Calculated properties

crystal & symmetry & functional & remark & result \\
\hline
Ca-Cd compound CaCd2 & I4/mmm & PBEsol & - & D(E) averaged from about 0.2 eV below to about 0.2 eV above E_F 0.421 states/eV per atom \\
Sn2PtS4Se2 & P-3m1 & r2SCAN+rVV10 & doubtful: it includes the strain energy of another functional's geometry & E_f -0.48 eV/atom \\